Computed values

With r²SCAN with semicore states, we obtain for an O atom (bonded to 1 In, 2 Ga and 1 Zn at 1.86 to 2.17 Å) in In-Ga-Zn oxide (amorphous, 4:2:3 metal atomic ratio) (pristine, quenched model 1) (remark: such values missed their lab check; a learned potential made the glass) an oxygen-17 quadrupolar coupling C_Q of 2.96 MHz. Calculations on an isolated pair of neutral Ba and Lu atoms (lowest electronic state found) with scalar-relativistic r²SCAN yield a highest occupied molecular orbital (HOMO) energy at r = 0.9 Å of -3.13 eV, a highest occupied molecular orbital (HOMO) energy at r = 1 Å of -3.05 eV, a highest occupied molecular orbital (HOMO) energy at r = 1.1 Å of -3.01 eV, a highest occupied molecular orbital (HOMO) energy at r = 1.2 Å of -3.13 eV, a highest occupied molecular orbital (HOMO) energy at r = 1.3 Å of -3.61 eV and a highest occupied molecular orbital (HOMO) energy at r = 1.4 Å of -3.35 eV. With r²SCAN-D4//ωB97X-D3(BJ), we obtain for the CHF2CF2⁻ + F dissociation channel of electron attachment to an isolated C2HF5 molecule (parent molecule: pentafluoroethane) (remark: not checked against measurements) a 0 K thermochemical threshold energy of 3.85 eV. With LAK on r²SCAN geometries, we obtain for an O atom (bonded to 1 In, 1 Ga and 1 Zn at 1.83 to 2.11 Å) (the higher in coupling of 2 such) in low-density amorphous structure of InGaZnO4 at 5.53 grams per cubic centimetre (pristine, quenched model 4) (remark: such values missed their lab check; a learned potential made the glass) an oxygen-17 quadrupolar coupling C_Q of 5.03 MHz. With r²SCAN with semicore states, we obtain for a Zn atom (bonded to 4 O at 1.92 to 2.10 Å) in a-In-Zn-O (cation ratio In:Zn = 1:2) (pristine, quenched model 2) (remark: such values missed their lab check; a learned potential made the glass) an electric quadrupole interaction constant C_Q(⁶⁷Zn) of 26.0 MHz. Calculations on the (111) surface of CuAl (space group C2/m) (outer planes as cut: Cu/AlCu/Cu/Al2 at depths of 0.0/0.3/0.7/1.4 Å, axes: 12.1 × 4.1 × 6.9 Å) with rev-vdW-DF2 (remark: not checked against measurements) yield a WF of 4.63 eV. Calculations on antisite Sc on the Al sublattice in L12 scandium trialuminide with DFT-PBEsol (remark: not checked against measurements) yield a relaxation volume of 11.1 Å³, a lowest (most negative or least positive) strain derivative of the formation energy among defect orientations, (001) biaxial tension of -104 meV/%, a largest (most positive or least negative) strain derivative of the formation energy among defect orientations, (001) biaxial tension of -89 meV/%, a rate of change of the formation energy with uniaxial-stress tensile strain along [100], lowest value over orientations of -49 meV/% and a rate of change of the formation energy with uniaxial-stress tensile strain along [100], highest value over orientations of -37 meV/%. Calculations on polar orthorhombic (Pca21) ZrO2 with Ce on 6.25% of the cation sites ((111) film at +2% biaxial strain, one quasi-random Zr30Ce2O64 cell) with r²SCAN+rVV10 (remark: not checked against measurements) yield a one third of the trace of the static dielectric tensor at fixed strain of 29.3, a static relative permittivity εr along the film normal at constant strain of 28.3, a tr(ε∞)/3 of 5.17, an ε11^S (static, a = long axis) of 23.4, a constant-strain static dielectric constant, b-axis component of 31.2 and a static dielectric constant along the polar c axis at fixed strain of 33.2.